Simulation summary

DFT (r2SCAN) predicts that amorphous gallium zinc oxide (1:2 Ga:Zn) with one O replaced by F (at an O site originally bonded to Ga at 1.86 Å, Ga at 1.87 Å, Zn at 2.00 Å, Fermi level at the conduction band minimum, against ½F2 and ½O2) (remark: a learned potential made the glass; not checked against measurements; one site in one model) has a formation energy (charge +1) of -0.44 eV. RPBE predicts that the asymmetric 48.2° grain boundary (5 -7 1)/(-1 -1 1) (Σ15) in L12 Al3Lu (remark: not checked against measurements) has a grain boundary energy of 0.75 J/m².